monoclinic Li3CrH6 in C2/m, monoclinic
functional: DD-r2SCANH
largest local magnetic moment (spin contribution): 3.053 μ_B

CSe2 in P42/mnm, at 4.5 GPa
functional: GLLB-SC
theoretical minimum direct band gap: 2.056 eV

Ruddlesden–Popper La3Co2O7
functional: MACE-MPA-0 (machine-learned potential)
volume per atom: 13 Å³/atom

TiCr2Ga5 in I4/mmm
functional: DFT-r2SCAN
remark: not the ground state
ΔH_f: -0.2 eV atom⁻¹

tetragonal Sc2MnCdC in P4/mmm, tetragonal
functional: PET-OMat-S (machine-learned potential)
remark: not the ground state
lowest zone-centre optic mode frequency (negative when imaginary): 89.33 1/cm

TiNi6As in P4/mmm
functional: r2SCAN-L
average DOS within approximately ±0.2 eV of the Fermi level: 0.580 states/eV per atom

FeNi3Ag in Cmcm
functional: DFT-PBEsol
crystallographic density D_x: 9.527 g cm⁻³
average nearest-neighbor distance: 2.502 Å
a-axis length: 3.694 Å
cell length b: 17.49 Å
c-axis length: 3.667 Å
⟨d⟩ from the Ni site to its 12 NNs: 2.549 Å

tetragonal WMoNi2 in P4/mmm, tetragonal, at the lattice parameters of WMoRu2
functional: DFT-r2SCAN
elastic-constant Debye temperature T_D: 338.8 K

RhTeBr in C2/m
functional: rev-vdW-DF2
remark: doubtful
m_e*: 0.35 m_e

tetragonal Ga4N2AsSb in P-4m2, tetragonal
functional: DFT-r2SCAN
volume per atom: 18 Å³/atom

orthorhombic NbWCr4 in Pmma, orthorhombic
functional: PET-OMat-S (machine-learned potential)
lowest zone-centre optic mode frequency (negative when imaginary): 91.36 1/cm

cubic CsGa6 in Pm-3m, cubic
functional: DFT (LDA)
ΔH_f: 0.0 eV atom⁻¹